Simulation summary

Formula	Space group	Theory	Bulk modulus B<sub>0</sub> [GPa]
Ga2AlNSb2	Imm2	DFT-PBEsol	73
TiSiO4	I-4m2	DFT (LDA)	122
CaAg5	P6/mmm	PET-OMAD-S (machine-learned potential)	79
BaPbWO<sub>6</sub>	P312, No. 149	CHGNet 0.3.0+D3(BJ) (machine-learned potential)	79